DFT results

| Formula | Symmetry | Method | Result |
|---|---|---|---|
| BiSc$_2$SbS$_4$ | No. 5 | DFT (PBEsol) | mean distance from Bi to its 2 nearest neighbours 2.740 Å; mean distance from Sb to its 2 nearest neighbours 2.688 Å |
| Bi$_3$Ba | No. 12 | r2SCAN meta-GGA | mean distance from Bi to its 2 nearest neighbours 3.048 Å |
| Ca$_4$Zn$_2$N$_2$BiSb | No. 6 | r2SCAN meta-GGA | mean distance from Bi to its 2 nearest neighbours 2.621 Å; mean distance from Sb to its 2 nearest neighbours 2.571 Å |